Calculations on orthorhombic C4LaY [No. 65] with hybrid DFT (HSE06) yield a volume per atom of 15 Å3/atom.